Fe4 O7 Rb2 in P-31m by r2SCAN+U => mass density 5.04 g/cc, ΔE vs. competing phases 17 meV/atom